{"formula": "β-silicon nitride", "case": "gallium substitutional on silicon, charge 0, spin 1/2, about Cs symmetry, nucleus: N with 2 Si at 1.77 Å and 1 Ga at 1.95 Å, with the most spin", "xc": "r2SCAN on HSE06 geometries", "¹⁴N quadrupole coupling constant e²qQ/h [MHz]": 3.07, "Voronoi spin population of the atom [electrons]": 0.628}